Calculated properties

| Compound | Case | Theory | ε_HOMO of the product slab relative to the vacuum level after removal of any volatile product [eV] | Vacuum-aligned lowest empty level of the slab after reaction and purge of any gaseous product [eV] | Change in outward dipole moment per cell from the pre-reaction to the post-reaction surface (any gaseous product removed) [e Å] |
|---|---|---|---|---|---|
| (101)-oriented alpha-cristobalite SiO2 with a silanol number of 4.9 OH/nm2 (all single silanols) | reaction O-SiH2(NEt2)* + H → O-SiH2(NEtCHMe)* + H2 (hydrogen abstraction by a radical; following O-H* + SiH2(NEt2)2 → O-SiH2(NEt2)* + HNEt2; the grafted Si is bonded to one O of the surface), cell area 1.63 nm² | r²SCAN+rVV10 | -3.83 | -1.45 | -0.11 |